| Crystal | Space group | System | Functional | Remark | Result |
|---|---|---|---|---|---|
| gas-phase dissociative ionization e⁻ + InMe(CF3) → In(CF3) + CH3⁺ + 2 e⁻ | - | - | r²SCAN-D4//ωB97X-D3(BJ) | not checked against measurements | 0 K thermochemical threshold energy 11.11 eV |
| the aqueous oxidation of the Ge-Si bond of Ge(SiH3)(OH)2-SiH3 (a cluster model of SiGe) by H2O2 | - | no further explicit waters, etchant at 1 mol/L, one-step oxidation | PBE0-D3(BJ)/SMD//B3LYP-D4 | this method missed its lab check; B3LYP-D4 and ωB97M-V disagree, so the saddle may be misplaced; a lower path may exist; ωB97M-V's barriers for Ge and SiGe are far above those from measured etch rates | Δ‡G at 25 °C (greatest increase from the reactants or any preceding local minimum) 133.0 kJ mol⁻¹; decadic logarithm of the Eyring–Polanyi rate per bond in s⁻¹ at 25 °C with etchant at 1 mol dm⁻³ -10.5 |
| amorphous mixed oxide of indium, gallium and zinc in the atomic proportions 1:3:2 | - | H atom (neighbours Ga at 1.54 Å (which has 3 O), Zn at 2.07 Å (3 O); nearest O at 2.51 and 2.60 Å) at an O vacancy holding two H (charge 0; as two H on metals; the missing O was bonded to 1 In, 1 Ga and 2 Zn; nearest metals Zn at 1.7 Å, Ga at 1.9 Å, Zn at 2.3 Å, In at 2.4 Å and Zn at 3.5 Å) | HSE06 on r²SCAN geometries | such values missed their lab check, which had only other elements; a learned potential made the glass | C_Q (e²qQ/h) of ²H 0.081 MHz; electric field gradient asymmetry parameter 0.17 |
| thermal Ir ALD on Ir(111) using CpIr(CO)2 followed by H2O2 | - | doses: 10 Pa for 2 s then 100 Pa for 10 s, with 5 s purges | a mean-field microkinetic model on r²SCAN+rVV10//rev-vdW-DF2 (worse than guessing on published processes) | this model missed its lab check; the precursor already loosens a ligand as it lands; the model has no sink for the precursor's carbon, so any that stays limits growth; no growth of Ir, with solid C favoured; that may be false, as this functional puts deposition too far uphill | net Ir loading per cycle at T = 100 °C 0.00 atoms/nm²; net Ir loading per cycle at T = 200 °C 0.00 atoms/nm² |
| dipolar dissociation (DD) channel e⁻ + NbFCl4 → Cl⁻ + [NbFCl3]⁺ + e⁻ (gas phase) | - | - | ωB97M-V//ωB97X-D3(BJ) | not checked against measurements | 0 K thermochemical threshold energy 7.36 eV |
| SiF⁻ + SiH3 dissociation channel of gas-phase Si(SiH3)F⁻ | - | - | ωB97M-V//ωB97X-D3(BJ) | not checked against measurements | energy of dissociation at 0 K 2.91 eV |
| amorphous HfO2 surface with an F coverage of 6.7 nm⁻² | - | reaction Hf(NMe2)3* + F* + HNMe2(g) → Hf(NMe2)4* + HF(g) at a top Hf atom (originally bonded to 5 F and 1 O), 1.19 nm^2 surface supercell | RPBE//r²SCAN+rVV10 | not checked against measurements; a state may be metastable; one patch of a glass that a learned potential made; the surface is metastable, as it has a lower form | ΔE_rxn for the ligand-uptake step 2.09 eV |
| Cu | Fm-3m | (111) cleavage with N occupying interstitial sites on the fracture plane, nitrogen sheet concentration 4.52/nm², equivalent to 1 in every 4 primitive planar cells, neutral supercell, split at an interlayer distance of 2.06 Å | r²SCAN+rVV10 on r²SCAN geometries | not checked against measurements | change in work of separation per N solute atom vs. the undoped crystal, without surface relaxation -0.26 eV; maximum traction under rigid separation (estimated at the r2SCAN peak-traction opening) 23.6 GPa; relative shift of the maximum traction from the pure-crystal value, estimated at the opening of maximum traction in r2SCAN -1.7 % |
| P-covered Rh(111) surface (atomic P adlayer) | - | cell cross-section 1.01 nm^2 | rev-vdW-DF2 | - | mean energy of formation per adsorbate from PH3(g) and H2(g) at 13.9 per nm² -1.27 eV; mean energy of formation per adsorbate from PH3(g) and H2(g) at 15.9 per nm² -1.09 eV |
| surface-bound P2 on PtSi (011) in the b < a < c axis setting, Si-terminated | - | - | rev-vdW-DF2 | - | d(P_ads–Si_surf), shortest 2.22 Å; d(P_ads–Pt_surf), shortest 2.53 Å; P–P bond distance in the adsorbate 2.30 Å |
| aqueous cleavage of the Si-O bond of Si(OH)2(O⁻)-OSiH3 (a cluster model of SiO2 in an alkali) by F⁻ | - | plus 3 explicit H2O, etchant conc. 1 M, proceeding associatively | DLPNO-CCSD(T)/CBS//B3LYP-D4 plus ωB97M-V/SMD solvation | this method missed its lab check; continuum solvation is poor at so high a charge | G(reactant complex) − G(separated reactants) at 25 °C 20.6 kJ mol⁻¹; G(TS1) − G(separated reactants) for Si–F formation at 25 °C 65.2 kJ mol⁻¹; ΔG of the adduct intermediate with respect to the separate reactants at 25 °C 55.5 kJ mol⁻¹; G(TS2) − G(separated reactants) for the Si–O bond-breaking step at 25 °C 62.2 kJ mol⁻¹; free energy of the product complex with respect to the isolated reactants at 25 °C 27.4 kJ mol⁻¹ |
| amorphous InGaZnO4 of low density (5.53 g/cm³) | - | O atom (of a hydroxyl; neighbours Zn at 2.12 Å (which has 4 O), In at 2.17 Å (5 O), In at 2.21 Å (6 O); H at 0.986 Å; 0.99 Å from the defect) at interstitial H (charge +1; as a hydroxyl; nearest metals In at 2.5 Å, Zn at 2.6 Å, In at 2.6 Å, Zn at 2.7 Å and Ga at 2.9 Å) | r²SCAN ΔSCF | a learned potential made the glass; includes a lasting rearrangement of the glass; without the cell's charged background, about 0.2 eV higher per unit of positive charge | XPS chemical shift ΔEb of the O 1s level relative to its mean in the defect-free film 1.43 eV |
| the reaction SiH2Cl2* → SiHCl2* + H* on Si-terminated Mo5Si3(110) | - | - | harmonic transition-state theory on RPBE//rev-vdW-DF2 | the barrier may be too low, as DFT didn't follow the whole path; it probably has a faster way to split | log10 of the rate constant of the forward reaction in s⁻¹ at 200 °C 12.5; log10 of the rate constant of the forward reaction in s⁻¹ at 300 °C 12.4; log10 of the rate constant of the forward reaction in s⁻¹ at 400 °C 12.4; lg(k_rev/s⁻¹) at 300 °C, site-normalised, unit coverages 6.0; log10 of the reactive sticking probability at 300 °C -0.5 |
| trisilylamine adsorbed on amorphous Al2O3 with 7.2 F per nm² | - | coverage 0.90 per nm², intact | r²SCAN+rVV10 | one small patch, and a learned potential made the glass; the surface is metastable, as it has a lower form | Q_Bader(adsorbate), net 0.07 e; ΔE_vac on adsorption -1.00 eV |
| AlCl3 adsorbed on amorphous Si2N2O with 1.7 NH2, 3.4 OH and 3.4 NH per nm² | - | coverage 0.85 per nm², intact | ωB97M-V//r²SCAN+rVV10 | not checked against measurements; one small patch, and a learned potential made the glass; counts from the monomer, though the vapour can be largely dimers; the surface is metastable, as it has a lower form; a bond of the surface opens | electronic adsorption energy ΔE_ads, exothermic negative -2.34 eV |
| amorphous SiO2 bearing 4.1 OH groups per square nanometer | - | C atom (in C4H10OSi; bonded to 2 H and 2 C) of the adsorbed product of the step O-H* + O-Si(nPr)(OMe)2* → (O)2Si(nPr)(OMe)* + MeOH (earlier: Si(nPr)(OMe)3 binds at O-H and loses OMe as MeOH), coverage 0.69 × 10¹⁴ cm⁻² | HSE06 ΔSCF on r²SCAN+rVV10 geometries | its lab check passed, but had no case like this; one small patch, and a learned potential made the glass; the surface is metastable, as it has a lower form; the product may have lower forms | BE(C 1s) relative to E_vac of the surface prior to adsorption (single-line experimental calibration) 290.87 eV |
| LaIr2As2 | P4/nmm | crystal structure from r2SCAN | r²SCAN+SOC | - | ρλ along the a axis at constant λ 18.2 ×10⁻¹⁶ Ω m²; product of bulk resistivity and electron mean free path for current along c, with constant mean free path 30.5 ×10⁻¹⁶ Ω m²; constant-mean-free-path ρλ (harmonic mean over the three principal axes) 21.0 ×10⁻¹⁶ Ω m² |
| gaseous BMe2F⁺ | - | doublet, cation of: fluorodimethylborane | ωB97X-D3(BJ) | - | central atom–ligand distance d(B–C) 1.634 Å; d(B–F) 1.272 Å; θ_C-B-C 109 °; C–B–F angle 126 ° |
| isolated neutral Xe–Tl atom pair | - | lowest-lying state found, unrestricted orbitals | scalar-relativistic r²SCAN | - | N↑ − N↓ at 2.6 Å separation 1; N↑ − N↓ at 2.8 Å separation 1; N↑ − N↓ at 3 Å separation 1; N↑ − N↓ at 3.25 Å separation 1; N↑ − N↓ at 3.5 Å separation 1 |
| Ta | Im-3m | randomly placed interstitial B atoms, 3.0 per 100 lattice sites | DFT (PBEsol) | - | typical B–B NN distance 4.53 Å; typical distance d(B–Ta) to the closest Ta atom 2.10 Å; typical Ta–Ta NN distance 2.80 Å |
| isolated neutral Ar–Tc atom pair | - | ΔE = E_pair − ΣE_atom, lowest electronic state identified | scalar-relativistic LDA | not checked against measurements | interaction potential at an internuclear distance of 2 Å 1.465 eV; interaction potential at an internuclear distance of 2.2 Å 0.678 eV; interaction potential at an internuclear distance of 2.4 Å 0.197 eV; interaction potential at an internuclear distance of 2.6 Å 0.002 eV; interaction potential at an internuclear distance of 2.8 Å -0.070 eV; interaction potential at an internuclear distance of 3 Å -0.091 eV |
| hydroxylated wurtzite ZnO(0001) with 5.6×10¹⁴ cm⁻² bridging OH groups | - | reaction O-H* + Hf(NEtMe)4 → O-Hf(NEtMe)3* + HNEtMe (first ligand exchange), periodic surface cell, 1.08 nm² | RPBE//r²SCAN+rVV10 | not checked against measurements; other bonds change too; the polar slab has an unscreened field | energy of reaction between isolated reactants and isolated products -0.75 eV; reaction energy from separated reactants to adsorbed products, before desorption -0.20 eV; desorption energy of the gas-phase product -0.55 eV |
| gaseous Ru(NMe2)3 | - | name: tris(dimethylamido)ruthenium | binary-encounter-Bethe (BEB) theory on Hartree-Fock orbitals with an ωB97M-V threshold | not checked against measurements; its ionization threshold is unsure; Hartree-Fock's electronic state may differ from DFT's | peak total electron-impact ionisation cross-section 28.6 Å²; electron energy E_max at peak ionization cross section 77 eV |
| e + HfCl2I → I + HfCl2+ + 2e (dissociative ionization, gas phase) | - | - | ωB97M-V//ωB97X-D3(BJ) | not checked against measurements | 0 K thermochemical threshold energy 11.09 eV |